First-principles data

Formula & System & Functional & Remark & Result \\
\hline
P63mc ZnS(10-10) [4H polytype] on Fm-3m PbSe(111) & - & r2SCAN+rVV10 & - & ideal work of separation 0.34 J m⁻²; minimum interfacial distance 2.42 angstrom; interface dipole potential step ΔV 0.87 eV \\
Cmce Ga(100) on R-3m Bi(0001) & - & r2SCAN+rVV10 & - & ideal work of separation 0.64 J m⁻²; minimum interfacial distance 3.12 angstrom; contact potential difference Φ(Ga) − Φ(Bi) 0.43 eV \\
Ge substituting for Si at the Al(001)/Si(001) interface & areal density 1.69 × 10¹⁴ cm⁻² & HSE & an idealized interface; the same calculation in r2SCAN failed its lab check & Δφ$_{Bn}$, doped minus clean interface -0.02 eV \\
Pm-3m TbHg(110) on Pnma SrCaSi(001) & - & r2SCAN+rVV10 & this method failed a lab check: work of separation & ideal work of separation 1.27 J m⁻² \\
TiSi(210) (FeB structure)/TiN(001) interface & - & r2SCAN+rVV10 & - & ideal work of separation 1.69 J m⁻²; interfacial work of adhesion (bounded above by 2γ of the metal) 1.69 J m⁻²; contact angle (CA) 93 deg; interfacial distance 1.75 angstrom \\
Ru$_{3}$Ta–amorphous HfSiO$_{4}$ interface & - & r²SCAN & a learned potential made the glass & work function of the separated electrode 4.326 eV; work of adhesion W$_{ad}$ for rigid separation 1.327 J m⁻² \\
La on diamond(111) & - & r2SCAN with HSE06 band edges & this method failed its lab check & φ$_{Bn}$ 3.90 eV; φ$_{Bp}$ 1.40 eV \\
AlN(10-10) on ferroelectric orthorhombic HfO$_{2}$(100) & - & r2SCAN+rVV10 with HSE06 band edges & - & VBO (AlN relative to HfO$_{2}$) 1.80 eV; CBO (AlN relative to HfO$_{2}$) 1.41 eV \\
KTaO$_{3}$/KTa$_{0.25}$Nb$_{0.75}$O$_{3}$ heterojunction, pseudomorphic on KTa$_{0.25}$Nb$_{0.75}$O$_{3}$(001) & - & a dielectric-dependent hybrid+SOC & this method failed a lab check: barrier for electrons & CBO (KTa$_{0.25}$Nb$_{0.75}$O$_{3}$ relative to KTaO$_{3}$) -0.592 eV \\
F-43m SiC(111)B on P63/mmc K3Bi(0001) & - & r2SCAN+rVV10 & - & ideal work of separation 1.71 J m⁻²; minimum interfacial distance 2.61 angstrom; interface dipole potential step ΔV 3.22 eV \\
Si/SiGe (Ge fraction 0.21875) heterojunction, pseudomorphic on Si$_{0.71875}$Ge$_{0.28125}$(001) & - & HSE06+SOC & - & CBO (Si$_{0.78125}$Ge$_{0.21875}$ relative to Si) 0.180 eV; VBO (Si relative to Si$_{0.78125}$Ge$_{0.21875}$) -0.114 eV; theoretical energy gap of Si 0.940 eV; theoretical energy gap of Si$_{0.78125}$Ge$_{0.21875}$ 1.005 eV \\
AgGaSe$_{2}$(101) on AgAlSe$_{2}$(101) & - & HSE & not checked against measurements & VBO (AgGaSe$_{2}$ relative to AgAlSe$_{2}$) 0.26 eV; CBO (AgGaSe$_{2}$ relative to AgAlSe$_{2}$) -0.65 eV \\
Pm-3m NiAl(110) on P-4m2 HgCdTe2(100) [zincblende (110)] & - & r2SCAN+rVV10 & this method failed a lab check: work of separation & ideal work of separation 1.10 J m⁻² \\
YGa on β-Ga$_{2}$O$_{3}$(001) & - & r2SCAN with HSE06 band edges & this method failed its lab check & φ$_{Bn}$ -0.03 eV; φ$_{Bp}$ 4.22 eV \\
YPt$_{3}$ on H-terminated diamond(110) & - & r2SCAN with HSE06 band edges & this method failed its lab check & φ$_{Bn}$ 4.77 eV; φ$_{Bp}$ 0.52 eV \\
C2 Ni5Ge3(100) on F-43m GaN(100) & - & r2SCAN+rVV10 & - & minimum interfacial distance 1.90 angstrom; interface dipole potential step ΔV -2.40 eV \\